DFT results

[r²SCAN] LaCoSi₃(001) [C2/m], alternative termination, non-spin-polarized: surface energy = 1.2 J/m2
[r2SCAN+rVV10] CuHgZnAlTe₄(110) [I4̄]: surface energy = 0.4 J/m2
[r2SCAN+rVV10] AuI(310) [Cmcm] (remark: perhaps lowered by a distortion): surface energy = 0.2 J/m2
[r²SCAN] Y₂Si₃(001) [Cmcm]: surface energy = 0.9 J/m2
[r²SCAN] ScTaFe₂(221) [Fm3̄m]: surface energy = 2.2 J/m2
[r²SCAN] ZrSb [Cmcm], (111) surface: surface energy = 0.7 J/m2
[r²SCAN] K₁₁Zr₂₄N₃₆(101̄1) [P3̄1m]: surface energy = 1.7 J/m2
[r2SCAN+rVV10] Pt₂B(011̄1) [P3̄m1]: surface energy = 1.6 J/m2
[r²SCAN] Cs2Ba2Ca3H8S2 [I4/mmm], (101) surface: surface energy = 0.5 J/m2
[r²SCAN] GaAl₂N₃(112̄0) [P6₁]: surface energy = 2.2 J/m2
[r²SCAN] FeNiPt2 [P4/mmm], (110) surface: surface energy = 2.3 J/m2
[r²SCAN] ZrOs₂(101̄3) [P6₃/mmc]: surface energy = 2.8 J/m2
[r²SCAN] V₅Si₁₆(001) [C2]: surface energy = 0.4 J/m2
[r²SCAN] Ta₇N₉(001) [Immm]: surface energy = 1.4 J/m2
[r²SCAN] CsRbCuAs(100) [Pmn2₁]: surface energy = 0.1 J/m2
[r2SCAN+rVV10] wurtzite AlP(112̄0): surface energy = 1.1 J/m2
[r²SCAN] Ta₂NiRu(201) [Cmcm]: surface energy = 2.6 J/m2
[r²SCAN] hexagonal NbB₂(101̄1): surface energy = 1.8 J/m2
[r²SCAN] NaSrBO₃(100) [P2₁/c]: surface energy = 0.7 J/m2
[r²SCAN] Pt₃In₃Ge₄(111) [Im3̄m]: surface energy = 0.7 J/m2
[r²SCAN] MnCoSi2 [P21], (110) surface: surface energy = 1.9 J/m2
[r²SCAN] Ba₁₆GdSc₁₅O₄₀(001) [Pm]: surface energy = 0.9 J/m2
[r²SCAN] HfNi₄Si₂(221) [P4₂/mnm], treated as non-magnetic: surface energy = 2.2 J/m2
[r²SCAN] NiGa2O4 [Imma], (001) surface (remark: may be polar): surface energy = 1.8 J/m2
[r²SCAN] Ti₄WC₄N(101̄2) [P6₃/mmc] (remark: perhaps lowered by a distortion): surface energy = 2.7 J/m2
[r²SCAN] CuGa₂O₂(PO₄) [C2/m], (110) facet: surface energy = 0.8 J/m2
[r²SCAN] NiCu₂Zn(111) [P4/mmm], treated as non-magnetic: surface energy = 1.6 J/m2
[r²SCAN] Pt2CuB [Immm], (130) surface: surface energy = 1.3 J/m2
[r²SCAN] Nb₃WB₄(013) [Amm2]: surface energy = 3.3 J/m2
[PBEsol] ScZr₃N₄(100) [Pm3̄m]: surface energy = 1.6 J/m2
[r²SCAN] VRe₄B₃(001) [I4/mcm]: surface energy = 3.2 J/m2
[r²SCAN] Y6Nb3C8 [P-31m], (2-1-12) surface: surface energy = 1.1 J/m2